First-principles data

a-HfO2 (6.7 OH/nm²), reaction O-[C5H13O2Si]* + Hf(NMe2)4 → O-Hf(NMe2)3* + [C5H13O2Si]NMe2* (Hf(NMe2)4 = tetrakis(dimethylamido)hafnium) at a full inhibitor layer of trimethoxy(propyl)silane (bound by Si(nPr)(OMe)3 + H* → SiC5H13O2* + CH4O; 2.5 per nm²), surface cell area 1.19 nm² by ωB97M-V//r²SCAN+rVV10 (remark: not checked against measurements; from a constrained structure, not a true saddle; one patch of a glass that a learned potential made) → transition-state energy (relative to the separated reactants) 2.30 eV, activation barrier (from the adsorbed state) 3.09 eV
bare W(110), reaction [S]* + SiH3(NiPr2) → NiPr2* + [S]SiH3 (SiH3(NiPr2) = (diisopropylamino)silane) at a full inhibitor layer of butanethiol (bound by BuSH → C4H9* + S* + ½ H2; 2.7 per nm²), 1.48 nm² cell by optB88-vdW//r²SCAN+rVV10 (remark: not checked against measurements; from a constrained structure, not a true saddle) → transition-state energy (relative to the separated reactants) 2.71 eV, activation barrier (from the adsorbed state) 4.15 eV
clean TiN(100), reaction [C2H2N3]* + Ru(EtCp)2 → EtCp* + [C2H2N3]Ru(EtCp)* (Ru(EtCp)2 = bis(ethylcyclopentadienyl)ruthenium) at a full inhibitor layer of 1,2,4-triazole (bound by triazole → C2H2N3* + ½ H2; 5.6 per nm²), less one molecule per cell,, surface cell area 1.78 nm² by r²SCAN+rVV10 (remark: not checked against measurements; a lower path may exist; from a constrained structure, not a true saddle) → transition-state energy (relative to the separated reactants) 4.71 eV, activation barrier (from the adsorbed state) 5.63 eV
a-SiO2 (4.1 OH/nm²), reaction [C4H12NSi]* + Mo(cht)(CO)3 → [C4H12NSi]Mo(cht)(CO)2* + CO (Mo(cht)(CO)3 = tricarbonyl(cycloheptatriene)molybdenum) at a full inhibitor layer of bis(dimethylamino)dimethylsilane (bound by SiMe2(NMe2)2 + H* → SiC4H12N* + C2H7N; 2.1 per nm²), less one molecule per cell,, surface cell area 1.45 nm² by rev-vdW-DF2//r²SCAN+rVV10 (remark: not checked against measurements; a lower path may exist; from a constrained structure, not a true saddle; one patch of a glass that a learned potential made; the constraint may raise the top; the reference layer relaxed to a lower form; the slab has a lower form) → transition-state energy (relative to the separated reactants) 1.32 eV, activation barrier (from the adsorbed state) 2.05 eV
clean Ru(0001), reaction [C5H8N]* + Ru(EtCp)2 → EtCp* + [C5H8N]Ru(EtCp)* (Ru(EtCp)2 = bis(ethylcyclopentadienyl)ruthenium) at a full inhibitor layer of pentanenitrile (bound by BuCN → C5H8N* + ½ H2; 2.5 per nm²), surface cell area 1.57 nm² by rev-vdW-DF2//r²SCAN+rVV10 (remark: not checked against measurements; from a constrained structure, not a true saddle) → transition-state energy (relative to the separated reactants) 3.56 eV, activation barrier (from the adsorbed state) 4.33 eV
bare Pt(111), reaction MoO2Cl2 → MoO2Cl* + Cl* at a full inhibitor layer of ethanol (bound by EtOH → C2H5O* + ½ H2; 4.2 per nm²), 1.67 nm² cell by optB88-vdW//r²SCAN+rVV10 (remark: not checked against measurements; the inhibitors move aside, over an unknown barrier; the reference layer relaxed to a lower form; the top may be a constrained point on the way into the layer) → transition-state energy (relative to the separated reactants) 0.29 eV, shift of the transition-state energy by the inhibitor (inhibited less uninhibited surface, each at its best site) 1.40 eV
a-Al2O3 (7.2 OH/nm²), reaction MoCl5 → MoCl4* + Cl* at a full inhibitor layer of methanesulfonic acid (bound by MeSO3H + OH* → CH3SO3* + H2O; 3.6 per nm²), surface cell area 1.11 nm² by optB88-vdW//r²SCAN+rVV10 (remark: not checked against measurements; one patch of a glass that a learned potential made; the slab has a lower form) → transition-state energy (relative to the separated reactants) 1.47 eV, activation barrier (from the adsorbed state) 2.62 eV, shift of the transition-state energy by the inhibitor (inhibited less uninhibited surface, each at its best site) 3.05 eV
a-Si3N4 surface bearing 4.3 NH2 groups and 4.3 NH groups per nm², reaction N-H* + Ru(EtCp)(dmpd) → N-Ru(dmpd)* + EtCpH (Ru(EtCp)(dmpd) = (2,4-dimethylpentadienyl)(ethylcyclopentadienyl)ruthenium) at a full inhibitor layer of acetic acid (bound by AcOH + NH2* → C2H3O2* + NH3; 4.3 per nm²), surface cell area 1.16 nm² by optB88-vdW//r²SCAN+rVV10 (remark: not checked against measurements; a spectator ligand has slipped on or left its metal; its edge-sharing tetrahedra may be unusually reactive; one patch of a glass that a learned potential made; the slab has a lower form) → transition-state energy (relative to the separated reactants) 2.18 eV, activation barrier (from the adsorbed state) 3.38 eV, shift of the transition-state energy by the inhibitor (inhibited less uninhibited surface, each at its best site) 1.35 eV, reaction energy (from the separated reactants to the adsorbed products) 2.05 eV